glassy InGaZnO4, O atom (bonded to 4 In; 3.36 Å from the defect) at interstitial H (charge -1; as a hydroxyl; nearest metals Zn at 2.3 Å, In at 2.4 Å, Zn at 2.4 Å, Zn at 2.5 Å and Zn at 2.8 Å) | LAK on r²SCAN geometries (remark: such values missed their lab check; a learned potential made the glass; it may ionize in a larger cell; metals trap two of the electrons, and in HSE06 such forms are almost never as stable as charge +1; includes a lasting rearrangement of the glass) | nuclear quadrupole coupling constant C_Q of ¹⁷O: 2.08 MHz